amorphous InGaZnO4 of low density (5.24 g/cm³), Ga atom (bonded to 4 O; 3.60 Å from the defect) at an O vacancy (charge +2; the missing O was bonded to 1 In, 1 Ga and 1 Zn; nearest metals In at 2.2 Å, Zn at 2.2 Å, Ga at 2.8 Å, Zn at 3.1 Å and In at 3.5 Å) by HSE06 on r2SCAN geometries (remark: such values missed their lab check; a learned potential made the glass; includes a lasting rearrangement of the glass) -> gallium-71 quadrupolar coupling C_Q 11.7 MHz